At the MACE-MPA-0 (machine-learned potential) level, KAlS2 (I-4m2) shows an elastic constant C44 of 17.28 GPa, a Poisson's ratio (Hill average) of 0.279, a longitudinal speed of sound in a polycrystal of 5.387 km/s, a transverse speed of sound in a polycrystal of 2.983 km/s and an elastic Debye temperature of 348.0 K.
At the SOGGA11 level, ordered Ge₀.₅Sn₀.₅S (C2/m, monoclinic) shows an energy of formation of -0.2 eV per atom.
At the hybrid DFT (HSE06) level, Mg₃Zn₃Se₅Te (P3m1, trigonal) shows a theoretical smallest direct gap of 1.731 eV and a hole mass (harmonic mean over directions) of 0.358 m_e.
At the optPBE-vdW level, AgIn₃As₂S₂ (P4̄m2, tetragonal) (under 1.5 GPa) (remark: without LO-TO splitting) shows a top optical phonon of 276 cm⁻¹.